With harmonic transition-state theory on rev-vdW-DF2, we obtain for the reaction Al(EtCp)Cl* → Al(EtCp)* + Cl* on Al-terminated NiAl(100) (remark: this method missed its lab check on barriers; an adsorbate's ring lies on the surface, and has nearly left its metal) a decadic logarithm of the forward rate coefficient in s⁻¹ at 200 °C of 8.7, a decadic logarithm of the forward rate coefficient in s⁻¹ at 300 °C of 9.4, a decadic logarithm of the forward rate coefficient in s⁻¹ at 400 °C of 10.0 and a log10 k_b (s⁻¹ per site, unit coverages) at 300 °C of 8.3.

With RPBE-D3//r²SCAN+rVV10, we obtain for GeH4 adsorbed on freestanding monolayer h-BN (intact molecule, surface coverage 0.74 nm^-2) (remark: not checked against measurements) an adsorption energy (negative if bound) of -0.20 eV.

With HSE, we obtain for interstitial H near the interfaces of the Hf0.5Zr0.5O2/SiO2 stack on Si(001) (2.1 Å into amorphous SiO2 from interface 2, the first SiO2/Hf0.5Zr0.5O2 interface, bonded to 1 O at charge +1 and to 1 Hf at charge -1) (remark: one site in one model; not converged with the cell's size; this method missed its lab check; includes rebonding) a mass-weighted distortion ΔQ (+1/-1) of 12.1 amu^½ Å.

Calculations on the band of the rock of CH3 bonded to N (the 3rd highest in wavenumber of 4 such; 2 modes per cell) at the reacting site after the step Hf-O-H* + SiH(NMe2)3 → Hf-O-SiH(NMe2)2* + HNMe2 (earlier: HfCl4 binds at O-H and loses Cl as HCl, then H2O replaces the grafted group's Cl with OH, releasing HCl (three times)) on α-cristobalite SiO2(101) with a single-silanol density of 4.9 nm⁻² (in-plane cell area of 1.6 nm²) with rev-vdW-DF2 (remark: such values missed their lab check in r2SCAN+rVV10; the product may have lower forms) yield an intensity-weighted band center in the harmonic approximation of 1134 1/cm.

Calculations on a Zn atom (neighbours O at 1.97, 1.97 and 1.97 Å; H at 1.73 Å; nearest metal In at 3.00 Å; 1.73 Å from the defect) at an O vacancy with two H 4.3 Å away (charge 0; as two H on metals; the missing O was bonded to 4 In; the metals nearest to the vacant site are In at 2.2 Å, In at 2.7 Å, In at 2.7 Å, In at 2.9 Å and Zn at 3.0 Å) in a-InZnO (In:Zn = 1:2) with r²SCAN (remark: such values missed their lab check; a learned potential made the glass; includes a lasting rearrangement of the glass) yield a ⁶⁷Zn quadrupolar coupling constant C_Q of 16.5 MHz and a quadrupolar asymmetry of 0.64.

With r²SCAN, we obtain for a Zn atom (bonded to 4 O at 1.93 to 2.02 Å) in amorphous multicomponent oxide with In, Ga and Zn cations in a mole ratio of 5:1:6 (defect-free, melt-quenched sample 6) (remark: such values missed their lab check; a learned potential made the glass) a ⁶⁷Zn quadrupolar coupling constant C_Q of 18.5 MHz and a quadrupolar asymmetry of 0.56.

With RPBE//rev-vdW-DF2, we obtain for the reaction AlBr* → Al* + Br* on Al-terminated D023-ZrAl3(110) an intrinsic activation energy of the surface step, from the adsorbed reactant of 0.32 eV and a TS energy vs. gas-phase reactant of -1.33 eV.

With PBEsol ΔSCF on HSE06 geometries, we obtain for a Ga atom (bonded to 3 N at 1.85 to 1.87 Å; 2.4 Å from the defect's centre; 1.8 Å into the GaN from the interface at the N face (000-1) of GaN) at an N vacancy (charge +3; 0.9 Å into the GaN from the interface at the N face (000-1) of GaN) in a stack of Al2O3 layer on the (0001) surface of GaN (remark: atoms' shifts narrowly missed their lab check; one small model of the interface; the glass has partly ordered; a final state kept from drawing electrons into an empty level) a shift in the gallium 2p core-electron binding energy from its mean inside the pristine GaN of 1.88 eV, an initial-state term of the Ga 2p XPS chemical shift, measured from the mean peak position within the GaN layer of the defect-free model of 2.03 eV and a contribution of final-state effects to the gallium 2p XPS peak shift from the mean position inside the GaN without the defect of -0.15 eV.

Calculations on an O atom (bonded to 2 Ga at 1.78 to 1.95 Å and 1 Al at 1.94 Å; 3.9 Å from the defect's centre; 0.8 Å into the amorphous InGaZnO4 from the interface) at an O vacancy with added 2 H (charge +2; 1.7 Å into the amorphous InGaZnO4 from the interface) in a stack of amorphous Al2O3 on amorphous InGaZnO4 with r²SCAN ΔSCF on HSE06 geometries (remark: atoms' shifts narrowly missed their lab check; one small model of the interface) yield an O 1s binding energy shift relative to the average inside the defect-free amorphous InGaZnO4 of 0.66 eV.

Calculations on the reaction AlH(CH3)2* → AlH(CH3)* + CH3* on Al-terminated γ-TiAl(110) precovered with 4.4 N(CH3)2 per nm² (in-plane cell area 1.37 nm²) with rev-vdW-DF2 (remark: this method missed its lab check on clean surfaces' barriers; the layer rearranges into a higher form than its reference, and a lower one may exist; an adsorbed state may be short-lived; only an estimate, as no saddle converged; further bonds break past the saddle) yield an intrinsic activation energy of the surface step, from the adsorbed reactant of 0.60 eV.

Calculations on CH2CNCCH2* → CH2CNCCH* + H* on Co/Si-terminated CoSi2(110) with rev-vdW-DF2 yield a C-H bond length in the transition state (breaking bond) of 1.71 Å, an imaginary frequency of the transition state (magnitude, rigid slab) of 778 1/cm, a transition-state net Bader charge of the adsorbate of -2.48 e and a ZPE difference between transition state and initial state of -0.13 eV.

Calculations on interstitial H near the interface of amorphous HfO2 on monolayer WSe2 (0.3 Å into the monolayer WSe2 from interface 2, bonded to 1 O at charge +1, bonded to 1 Se at charge -1) with HISS (remark: one site in one model; shallow levels aren't counted; includes a wider rearrangement of the stack; the defect moves or rebonds away from this site; its depth differs with its charge) yield a thermodynamically stable charge state over the entire 1L-WSe2 band gap of 1 e.

With LDA, we obtain for vacancy-compensated Zr-doped rocksalt Zn0.67Mg0.33O (Zr on 4.17% and vacancies on 4.17% of all cation sites) (zero stress, one Zn28Mg16Zr2O48 special quasirandom structure (SQS)) (remark: not checked against measurements) an a-axis lattice constant of 4.215 Å.

With r²SCAN+rVV10, we obtain for a gain peak (mostly the C-H stretch of CH3 bonded to two Rh) in the infrared difference spectrum (after less before, reacting groups only, field normal to the surface, 20 cm-1 line width) of the step OMe* → O* + CH3* (earlier: OMe is adsorbed alone) on bare rhodium (111) substrate (in-plane cell area of 1.0 nm²) (remark: not checked against measurements; the product may have lower forms) an integrated absorption intensity A gained per cell, as for one IR line of equal height of 1.4 km/mol.

With rev-vdW-DF2, we obtain for the reaction Ru(acac)3* → Ru(CH3C(O)CHC(CH2)O)(acac)2* + H* on Ru(0001) precovered with 5.7 NH per nm² (1.59 nm² cell, acac: acetylacetonate) (remark: this method missed its lab check on clean surfaces' barriers) an intrinsic activation energy of the surface step, from the adsorbed reactant of 0.16 eV.

Calculations on the reaction Ni2Al3(s) + Ni(CH2CHCH2)Cp(g) → 3 NiAl(s) + 11/2 C(s) + 5/2 CH4(g) with RPBE//rev-vdW-DF2 (remark: this method missed its lab check, putting depositions too far uphill) yield an electronic energy change of the reaction, ΔE of -4.42 eV, a Gibbs reaction energy at 200 °C, all gases at 1 bar each of -5.21 eV, a Gibbs reaction energy at 300 °C, all gases at 1 bar each of -5.36 eV and a Gibbs reaction energy at 400 °C, all gases at 1 bar each of -5.50 eV.

With RPBE, we obtain for Mg segregated at the Σ5 (310)[001] symmetric tilt grain boundary in bcc W (1 solute atom per 0.79 nm²) (remark: the same calculation in r2SCAN missed its lab check) an E_seg at the most favorable segregation site, relative to a substitutional site in bulk W (negative if bound) of -0.23 eV.

With PBEsol on HSE06 geometries, we obtain for the lithium-gallium pair (Li_Al–Ga_Al) in 2H-AlN (charge 0, spin 1, about Cs symmetry, nucleus: Al with 4 N at 1.87 to 1.91 Å, 4.62 Å from the atom with the most spin, mean of 2 alike) (remark: the isotropic part lacks core polarization) an a_iso(²⁷Al) of -9.78 MHz and a b(²⁷Al) = (A_∥ − A_iso)/2 of 0.44 MHz.

With ωB97X-D3(BJ), we obtain for gaseous Mg(EtCp)(OH)⁺ (doublet, cation of: (ethylcyclopentadienyl)(hydroxo)magnesium) a ZPE of 4.133 eV.

Calculations on a single Zr atom adsorbed at the B step edge (triangular microfacet) of Cu(111) with r²SCAN+rVV10 (remark: this method missed its lab check on metal adatoms; one such structure, met by chance) yield a free-atom-referenced adsorption energy once the atom has entered or restructured the surface of -5.539 eV.

Calculations on three-step thermal Co ALD (Co(acac)2 → O2 → CH3OH) on Co(0001) (doses: 10 Pa for 2 s then 100 Pa for 10 s then 100 Pa for 10 s, with 5 s purges, acac: acetylacetonate) with a mean-field microkinetic model on rev-vdW-DF2 (worse than guessing on published processes) (remark: this model missed its lab check; may miss an oxide, with no Hubbard U; the model has no sink for the precursor's carbon, so any that stays limits growth; saturation is unsure, as dense layers rebuild the surface; no growth of Co, with solid Co3O4 favoured; that may be false, as this functional puts deposition too far uphill) yield a net per-cycle Co growth at 100 °C of 0.00 atoms/nm².

With r²SCAN+rVV10, we obtain for P21/c HfO2 with S substituting for 3.12% of the anions (fully relaxed Hf32O62S2 supercell) an ECN(Hf) of 6.7, an average bond distance of Hf to its bonded neighbors of 2.136 Å, an ECN(O) of 3.4, an average bond distance of O to its bonded neighbors of 2.133 Å, an ECN(S) of 3.5 and an average bond distance of S to its bonded neighbors of 2.496 Å.

With rev-vdW-DF2 on r²SCAN+rVV10 geometries, we obtain for one H2O molecule in non-crystalline GeO2 (at one cell's bottleneck, in a ring of 9 Ge and 9 O atoms, centred 2.26 Å from the nearest atom of the undisturbed glass, closest contact H to O 1.86 Å) (remark: not checked against measurements; a learned potential made the glass; a lower path may be missing) a bottleneck energy of the easiest permeation path through the glass, relative to the permeant in vacuum of 0.04 eV and a diffusion activation energy E_D (maximum along the most favourable pathway through the glass, measured from the most stable site) of 0.85 eV.

With LAK on r²SCAN geometries, we obtain for an O atom (bonded to 3 Ga; 3.57 Å from the defect) at an O vacancy (charge 0; the missing O was bonded to 1 Ga and 2 Zn; nearest metals Ga at 1.5 Å, Zn at 1.6 Å, Zn at 2.5 Å, Ga at 3.2 Å and Ga at 3.5 Å) in amorphous Ga-Zn oxide (Ga:Zn = 5:1) (remark: such values missed their lab check; a learned potential made the glass) a ¹⁷O quadrupole coupling constant (C_Q) of 5.24 MHz.